PNbS4 (#82), ε_biax = -1% in the (001) plane | PBEsol | strain-induced change in total energy 0.147 meV/atom | mean biaxial stress (tension positive) -0.097 GPa
Pt5NiGe2Si2 (Cm), -1% biaxial strain in the (001) plane | PBE (remark: doubtful: it includes the strain energy of another functional's geometry) | strain-induced change in total energy 12.58 meV/atom
NbAlPb2O6 (#123), +1.5% biaxial strain in (001), no Poisson relaxation | LDA (remark: doubtful) | strain-induced change in total energy 7.172 meV/atom
O3-NaCoO2 (R-3m), +2.4% uniaxial strain along [1-100], other dimensions held | r²SCAN (remark: doubtful) | strain-induced change in total energy 5.717 meV/atom
14H-silicon carbide, ε_biax = -0.8% in the (0001) plane | GFN1-xTB (tight binding) | strain-induced change in total energy 2.251 meV/atom | mean biaxial stress (tension positive) -4.046 GPa
NbZrHf2O8 (#38), [100] axis strained uniaxially by +1.5% | PET-OMat-S (machine-learned potential) | strain-induced change in total energy 1.670 meV/atom | σ_uniaxial (tensile > 0) 3.227 GPa
ordered Sn0.25Si0.75 (#156), ε_biax = +0.8% in the (0001) plane | revPBE | strain-induced change in total energy 1.471 meV/atom | mean biaxial stress (tension positive) 1.194 GPa
AuCsTe (#51), ε_biax = -2.4% in the (001) plane | PET-OMat-S+D3(BJ) (machine-learned potential) | strain-induced change in total energy 2.180 meV/atom | mean biaxial stress (tension positive) -0.380 GPa
NbSiC2 (#156), -2.4% biaxial strain in (0001), no Poisson relaxation | PET-OMat-S (machine-learned potential) | strain-induced change in total energy 19.61 meV/atom | mean biaxial stress (tension positive) -10.91 GPa
Fe2VTi (#123), +2% biaxial strain in (001), no Poisson relaxation | PBEsol (remark: doubtful) | strain-induced change in total energy 13.78 meV/atom
CaF2 (Fm-3m), +2% biaxial strain in the (001) plane, other dimensions held | PBE | strain-induced change in total energy 6.265 meV/atom | mean biaxial stress (tension positive) 3.546 GPa
ordered GaP0.75Sb0.25 (#38), [100] axis strained uniaxially by +1% | PET-OMAD-S (machine-learned potential) | strain-induced change in total energy 0.638 meV/atom | σ_uniaxial (tensile > 0) 0.932 GPa
LuAlO3 (R3m), -3% biaxial strain in the (0001) plane, other dimensions held | PBE | strain-induced change in total energy 27.95 meV/atom | mean biaxial stress (tension positive) -13.34 GPa
Ti4MgO8 (#166), +1.5% biaxial strain in (0001), no Poisson relaxation | MACE-MPA-0 (machine-learned potential) | strain-induced change in total energy 5.391 meV/atom | mean biaxial stress (tension positive) 4.829 GPa
bismuth oxyselenide (Bi2O2Se) (#139), ε_biax = +1.2% in the (110) plane | PBEsol | strain-induced change in total energy 2.446 meV/atom | mean biaxial stress (tension positive) 1.948 GPa
Bi4Sb2Te9, 2D form, +0.5% in-plane biaxial strain | PET-OMat-S+D3(BJ) (machine-learned potential) | strain-induced change in total energy 0.317 meV/atom | mean normal membrane stress (tension positive) 0.315 N/m
Sr2InVO6 (Fm-3m), +0.75% shear strain between [110] and [001] | MACE-MPA-0 (machine-learned potential) | strain-induced change in total energy 0.138 meV/atom | stress in shear 0.448 GPa
Sr2HfTiO6 (P4/mmm), +2% biaxial strain in the (001) plane | PET-OMAD-S (machine-learned potential) | strain-induced change in total energy 11.38 meV/atom | mean biaxial stress (tension positive) 6.875 GPa
Ga3P2As (#156), shear strain of +5.4% between the [1-100] and [0001] directions | PET-OMat-S (machine-learned potential) | strain-induced change in total energy 8.195 meV/atom | stress in shear 2.251 GPa
perovskite SrTaNO2 (I4/mcm), -1.2% biaxial strain in the (001) plane | PET-MAD-S 1.6 (machine-learned potential) | strain-induced change in total energy 4.148 meV/atom | mean biaxial stress (tension positive) -4.364 GPa
SnTa3S6 (#193), ε_biax = -2% in the (11-20) plane | SevenNet-0 (machine-learned potential) | strain-induced change in total energy 5.421 meV/atom | mean biaxial stress (tension positive) -2.042 GPa
3R-MoSe2 (R3m), -3% biaxial strain in the (0001) plane, other dimensions held | PBE+D3(BJ) | strain-induced change in total energy 27.73 meV/atom | mean biaxial stress (tension positive) -7.834 GPa
TiMoCoAu (P4mm), -0.8% biaxial strain in the (001) plane | PET-OMAD-S (machine-learned potential) | strain-induced change in total energy 1.773 meV/atom | mean biaxial stress (tension positive) -2.441 GPa
ordered Ga0.4Al0.6As0.8Sb0.2 (#160), ε_biax = +1.2% in the (10-10) plane | PET-OMat-S (machine-learned potential) | strain-induced change in total energy 2.769 meV/atom | mean biaxial stress (tension positive) 1.443 GPa
ordered Zr1.5Ti1.5InC (#115), ε_biax = +1.5% in the (001) plane | MACE-MPA-0 (machine-learned potential) | strain-induced change in total energy 5.931 meV/atom | mean biaxial stress (tension positive) 3.575 GPa
anatase titania (#141), [001] axis strained uniaxially by -2.25% | rev-vdW-DF2 | strain-induced change in total energy 2.243 meV/atom | σ_uniaxial (tensile > 0) -2.766 GPa
calcium chloride (CaCl2), 2D form, uniaxially strained in-plane by -1.5%, normal to a shortest lattice vector | LDA | strain-induced change in total energy 0.808 meV/atom | in-plane uniaxial stress (+ tensile, − compressive) -0.382 N/m
ordered NbAs0.25P0.75 (#5), ε_biax = +1% in the (010) plane | PBEsol | strain-induced change in total energy 3.559 meV/atom | mean biaxial stress (tension positive) 3.724 GPa
HfPtSe4 (P2/m), +0.8% biaxial strain in the (100) plane | MACE-MPA-0+D3(BJ) (machine-learned potential) | strain-induced change in total energy 0.827 meV/atom | mean biaxial stress (tension positive) 0.734 GPa
rock-salt BaSe (Fm-3m), +0.8% biaxial strain in the (001) plane | PBE | strain-induced change in total energy 1.028 meV/atom | mean biaxial stress (tension positive) 0.682 GPa
ordered Cs0.5Rb0.5Fe2As2 (#65), ε_biax = -1.2% in the (100) plane | LDA (remark: doubtful: it includes the strain energy of another functional's geometry) | strain-induced change in total energy -8.230 meV/atom
Sc2O2S (P63/mmc), +1% uniaxial strain along [1-100] | PET-OMAD-S (machine-learned potential) | strain-induced change in total energy 0.661 meV/atom | σ_uniaxial (tensile > 0) 1.602 GPa